Crystal	Theory	Remark	Reaction energy (each species adsorbed separately) [eV]
surface reaction Al(C₂H₅)Cl₂_ads → Al(C₂H₅)Cl_ads + Cl_ads on NiAl(110), Al/Ni termination	optB88-vdW//rev-vdW-DF2	this method puts whole depositions too far uphill	0.38